| crystal | space group | theory | ΔEf [eV atom⁻¹] |
|---|---|---|---|
| Pb₃SnS₂Se₂ | Pmmm | revPBE | -0.47 |